## Mg2AgGa3 [Pmm2], (101) surface
r2SCAN meta-GGA results
E_surf: 0.70 J m-2

## body-centered tetragonal niobium(IV) oxide [I4_1/a]
r2SCAN, harmonic results
minimum optical phonon frequency at q = 0 (r2SCAN, imaginary given as negative): 72 1/cm
highest Γ-point phonon frequency without LO-TO splitting (r2SCAN): 777 1/cm
r2SCAN minimum phonon frequency ω_min over cell-doubling modes (< 0 if imaginary): 58 1/cm
softest unstable phonon frequency calculated with the r2SCAN functional (negative, or 0 if there is none): 0 1/cm
r²SCAN maximum phonon frequency ω_max: 778 1/cm
average phonon frequency ⟨ω⟩ calculated with r2SCAN: 361 1/cm

## δ-MoN [P63mc]
r2SCAN meta-GGA results
volumetric mass density: 9.09 g cm⁻³
cohesive energy Ec: 5.72 eV per atom
DOS(EF): 0.34 per eV per atom
experiment: MoN (hexagonal): density = 9.2 g/cm³ (298 K)

## HgCd3S4 [P-43m]
r2SCAN+rVV10 results
elongation of the equilibrium morphology: 1
flatness of the Wulff polyhedron: 1
dominant facet family's share of the equilibrium crystal shape (ECS) area: 71 %
area-weighted mean surface energy from the Wulff construction: 0.531 J m-2
formation energy of a 5-nanometer particle: -0.534 eV per atom
equilibrium morphology sphericity: 0.94

## cubic B6O13Zn4 [I-43m]
r2SCAN meta-GGA results
magnetic moment: 0.00 Bohr magnetons per atom

## Ca3Al2O6 [R-3]
DD-r2SCANH results
theoretical band gap: 6.66 eV

## monoclinic FeGaLa2O6 [P2_1/c]
r2SCAN+U results
compression modulus: 178 GPa

## orthorhombic HoNdO7Zr2 [Imma]
r2SCAN meta-GGA results
formation energy: -3.77 eV per atom

## orthorhombic GeO6Ti2 (011) surface [Ibam]
r2SCAN meta-GGA results
ionisation energy: 8.17 eV

## monoclinic iron monogermanide, dilute Al solute
r2SCAN meta-GGA results
solution enthalpy ΔH_sol of aluminum: -0.56 eV
aluminum solution energy E_sol at saturation: -0.08 eV
Al-induced volume change per dopant atom: -1.1 Å3

## tetragonal LaNRuSi [P4/nmm]
r2SCAN meta-GGA results
atomic volume: 18.8 Å³/atom

## monoclinic Br4KNbS [C2]
HSE06+D3 results
theoretical band gap: 2.51 eV

## trigonal Nb2Ru [P-3m1]
r2SCAN meta-GGA results
atomic volume: 16.4 Å³/atom

## orthorhombic CNY4 [Imma]
r2SCAN meta-GGA results
remark: 84% if the elements aren't told apart
dominant facet family's share of the equilibrium crystal shape (ECS) area: 57 %

## orthorhombic BFN2Sr2 [Pnma]
an optimally tuned hybrid (PBE-based, with a spin-orbit correction) results
theoretical Eg^dir − Eg (optimally tuned hybrid): 0.00 eV

## monoclinic FeLa2O6Zn [C2/m]
r2SCAN meta-GGA results
compression modulus: 154 GPa

## GdTiO3 [Pnma]
HSE06 hybrid DFT results
atomic volume: 11.8 Å³/atom

## triclinic Cu8Ga7NbO16 [P1]
r2SCAN meta-GGA results
modulus of rigidity: 28 GPa
E: 75 GPa

## rhombohedral Fe7RhSe16 [R-3]
r2SCAN meta-GGA results
modulus of rigidity: 106 GPa
E: 249 GPa

## tetragonal AlIn2P3 [I-4m2], Zn dopant on an In site (Zn_In)
derived from HSE06 and from a hydrogen-like model (on r2SCAN's band mass) results
depth of the dopant acceptor level from the nearest band edge: 0.05 eV

## orthorhombic Cs2Pt3Se4 [Fmmm], neutral vacancy on the Se sublattice (V_Se)
r2SCAN meta-GGA results
change in total cell magnetization due to one vacancy: 0.00 μB

## tetragonal Hg3Se4Zn (102) surface [I-42m]
r2SCAN meta-GGA results
E_surf: 0.24 J m-2

## tetragonal dimolybdenum pentoxide (Mo2O5) [I-4], (110)-oriented surface
RPBE results
CO adsorption energy (RPBE): -0.764 eV

## orthorhombic Al2Ir [Pnma]
r2SCAN meta-GGA results
modulus of rigidity: 88 GPa
E: 227 GPa

## tetragonal Ac3N5V (110) surface [I4/mcm]
r2SCAN meta-GGA results
E_surf: 1.05 J m-2

## Y3ScO6 [Ia-3]
HSE06 hybrid DFT results
theoretical band gap: 5.37 eV

## hexagonal Ga2Pd3Y (21-32) surface [P6/mmm]
r2SCAN meta-GGA results
E_surf: 1.29 J m-2

## monoclinic AsBePSn [Cc], Bi dopant on a Sn site (Bi_Sn)
r2SCAN, against HSE06's band edges results
donor depth below Ec: 0.80 eV
min(ET − EV, EC − ET) for the deepest defect level: 0.59 eV
defect luminescence band maximum: 0.67 eV
classical barrier for nonradiative carrier capture: 0.83 eV

## orthorhombic CCr2Mo (023) surface [Cmcm], treated as non-magnetic
r2SCAN meta-GGA results
E_surf: 3.18 J m-2

## cubic O7Pb2Tb2 [Fd-3m]
r2SCAN+rVV10 results
formation energy: -2.39 eV per atom

## orthorhombic F6FeNaSr (012) surface [P2_12_12_1]
DFT (PBEsol) results
E_surf: 0.44 J m-2

## orthorhombic BiCsHg2 [Pnma]
r2SCAN meta-GGA results
atomic volume: 44.9 Å³/atom